r2SCAN+rVV10 gives Tl3Pu2HfSe6 in C2/m a magnetic polarization J of 0.38 T and a spin polarization at the Fermi level of 100 %.
r²SCAN gives orthorhombic Ge2Pt7Y3 in Cmmm an absorption cross section per unit volume of a small sphere in water from 400 to 700 nm of 15 μm²/μm³ and an absorption cross section per unit volume of a small sphere in water from 700 to 1350 nm of 4.9 μm²/μm³.
r2SCAN+rVV10 predicts that triclinic C17H16N2O4S in P-1 has an average Bader charge of C of 0.33 e, an average Bader charge of H of 0.09 e, an average Bader charge of O of -1.19 e, an average Bader charge of N of -1.32 e and an average Bader charge of S of 0.34 e.
r²SCAN gives cubic AuCo4Hf in F-43m an E_f of -0.2 eV/atom.
r²SCAN gives hexagonal In2Pt2Zn3 in P6_3/mmc a N(EF) of 0.37 per eV per atom.
r²SCAN gives Zr4NiGa in I422 a V/N of 19 Å^3/atom.
r2SCAN+rVV10 predicts that Na7In3Se8 in P-1 has a mh* (13° from a*) of 0.44 m_e, a hole mass 12° off the (010) normal of 2.5 m_e and an effective mass of holes at 8° to the c-axis of 3.3 m_e.
r2SCAN+rVV10 shifted to the HSE06 gap gives orthorhombic BaCu2Se4Sn in I222 a calculated absorption onset energy minus bandgap of 0.72 eV, a direct absorption edge (α = 10 μm⁻¹) of 2.52 eV, a 589 nm absorption coefficient due to k-conserving transitions of 1.2 per μm and an ideal PCE at 0.5 μm absorber thickness (direct transitions only) of 18.6 %.
r²SCAN gives cubic Mn4MoTi in F-43m an E_f of 0.0 eV/atom.
r²SCAN gives ζ-Fe2N-type CW2 an ε2 at 3 eV excluding the intraband (Drude) term of 20 and an ε2 at 5 eV excluding the intraband (Drude) term of 13.
r2SCAN+U+rVV10 gives triclinic FePtCl6·6H2O in P-1 an energy separation between the spin-up and spin-down valence band maxima of 1.50 eV and a conduction band edge splitting ΔEc between spin channels of 0.00 eV.
r²SCAN predicts that trigonal B12H12Pb in P31c has an energy separation between the two highest valence bands of 0.00 eV.
r2SCAN+rVV10 predicts that rhombohedral BrH2Tm in R-3m has a minimum Tm–H interatomic distance of 2.12 Å and a minimum Tm–Br interatomic distance of 2.85 Å.
r²SCAN gives the 119Sn Mössbauer spectrum of Ag2Sn2Bi in P4/mbm a chemical isomer shift of tin relative to SnO2 or CaSnO3 of 2.86 mm/s, a Sn quadrupole splitting of 0.68 mm/s, an electric field gradient Vzz at Sn of -7.99 ×10²¹ V/m² and a (Vxx − Vyy)/Vzz at the Sn site of 0.42.
r²SCAN gives orthorhombic CsO6PtU in Imma an unscreened Drude plasma energy of 1.50 eV, a minimum unscreened ħω_p over polarizations of 1.01 eV, a position of the lowest plasmon resonance of 0.95 eV, a width of the transparent region above the plasmon frequency of 0.00 eV, a total solar absorptance of an opaque surface of 80 % and a visible light transmittance of a 10 nm film of 80 %.
r²SCAN gives Er2Mg3Ru in P4/mmm an E_f of -0.3 eV/atom.